DFT results

## Ga2SnI4 (space group C2/m)
r2SCAN+rVV10 results
net spin moment: 0.00 μB/atom

## LiHCl2 (space group R-3m)
DFT (r2SCAN) results
net spin moment: 0.00 μB/atom

## La2Ir3Al (space group R-3m)
DFT (r2SCAN) results
net spin moment: 0.00 μB/atom

## CsNbN2 (space group I-42d)
r2SCAN+rVV10 results
net spin moment: 0.00 μB/atom

## CsNbMoO6 (space group Imma)
hybrid DFT (HSE06) results
net spin moment: 0.00 μB/atom

## thenardite (Na2SO4)
r2SCAN+rVV10 results
net spin moment: 0.00 μB/atom

## SrYTl2 (space group Fm-3m)
DFT-PBEsol results
net spin moment: 0.00 μB/atom

## Ca2HgAs2 (space group Cmc21)
r2SCAN+rVV10 results
net spin moment: 0.00 μB/atom

## eta-Cu2In
r2SCAN+rVV10 results
net spin moment: 0.00 μB/atom

## Ca2BeSi3N6 (space group P1)
DFT-PBE results
net spin moment: 0.00 μB/atom

## SrCa(TeO3)2 (space group P1)
DFT (r2SCAN) results
net spin moment: 0.00 μB/atom

## TlAlF4 (space group P4/mmm)
r2SCAN+rVV10 results
net spin moment: 0.00 μB/atom